Calculated properties

BiCaRh (Pnma), (100)-oriented surface, 7.3 Å thick film
functional: GGA-PBEsol
workfunction: 3.88 eV

AgAlCo<sub>2</sub> (P3m1), (11-20)-oriented surface, 8.1 Å thick film
functional: HSE
D(E) averaged from about 0.2 eV below to about 0.2 eV above E<sub>F</sub>: 0.199 states/eV per atom
spin polarisation near the Fermi level: 4.37 %
maximum atom-resolved spin moment: 2.184 Bohr magnetons

Sc<sub>2</sub>Se<sub>3</sub> (R-3m), As<sub>Se</sub> center (6-fold site), 1 in every 21 substituted
functional: rVV10
substitution energy E<sub>sub</sub>: 1.78 eV

As<sub>2</sub>PtRb<sub>2</sub> (Cmcm), (100)-oriented surface, 13.2 Å thick film
functional: HSE
calculated energy band gap: 0.80 eV

LaZnAsN (P63mc), (11-20) surface, 6.0 Å film
functional: r²SCAN
γ<sub>surf</sub>: 0.82 J/m^2

GaInN<sub>7</sub>Sc<sub>5</sub> (R3m)
functional: r²SCAN
lattice parameter a: 3.184 Å
lattice constant c: 54.28 Å

Br<sub>2</sub>I<sub>2</sub>Zr (P-1), Ta<sub>Zr</sub> center, 1 in every 6 substituted
functional: MS-B86bl
total magnetization of the cell: 0.998 Bohr magnetons
maximum atom-resolved spin moment: 0.705 Bohr magnetons

As<sub>3</sub>F<sub>4</sub>PSr<sub>4</sub> (Cm)
functional: r²SCAN
calculated energy band gap: 0.00 eV